Computed values

Within DFT (PBEsol), the band of the Ge-H stretch of GeH2 bonded to two Si (the higher in wavenumber of 2 such; one mode per cell) at the reacting site before the step Cl* + H* → HCl(g) (with both atoms from the first of two neighbouring top atoms that aren't dimerised (SiH-Cl and GeH-H); each site atom also has an outer H) on Si(001)-(2×1):H surface (termination intact outside the sites involved) (lateral cell size 2.4 nm²) is found to have a mean length of the stretching bonds of 1.537 Å.

The band of the Si-N stretch of NH bonded to Hf and Si (mixed with the motion of the slab's own bonds; one mode per cell) at the reacting site after the step N-H* + HfCl4 → N-HfCl3* + HCl on α-cristobalite SiO2(101) with 4.9 NH2 per nm² (1.6 nm² cell) was studied in r2SCAN+rVV10 (remark: one of several forms of this termination; the product may have lower forms), where its mean length of the stretching bonds equals 1.696 Å, its Cartesian force constant between the bond's two atoms (along the bond) equals 21.0 eV/Å² and its share of the named motion in the band equals 45 %.